crystal	space group	system	functional	remark	smallest-magnitude principal value of the ¹¹⁵In hyperfine tensor [MHz]	A(¹¹⁵In) principal value (second largest in magnitude) [MHz]	largest-magnitude principal value of the ¹¹⁵In hyperfine tensor [MHz]
ZnGaInO4	P2/m, no. 10	V_O-N_O associate, Ga and Zn ordered in rows, charge 0, spin 1/2, on the O site with 2 Ga and 2 Zn at a mean 1.99 Å and the O site with 2 Ga and 2 Zn at a mean 2.03 Å, about C1 symmetry, nucleus: In with 6 O at 2.16 to 2.24 Å, 4.85 Å from the atom with the most spin	HSE06 hybrid DFT	this charge is never the stable one; the isotropic part lacks core polarization	40.6	40.8	42.3
bixbyite In2O3	-	F_i-N_O associate, charge -1, spin 1/2, about C1 symmetry, nucleus: In with 5 O at 2.12 to 2.27 Å and 1 F at 2.22 Å, 2.57 Å from the atom with the most spin	HSE06 hybrid DFT	a lower, rearranged state exists; the isotropic part lacks core polarization	-158	-194	-195
zinc-blende InP	-	V_P-V_In associate, charge +1, spin 1/2, about Cs symmetry, nucleus: In with 4 P at 2.52 to 2.62 Å, 6.36 Å from the atom with the most spin, mean of 2 alike	HSE06 hybrid DFT	the isotropic part lacks core polarization	30.9	31.3	43.0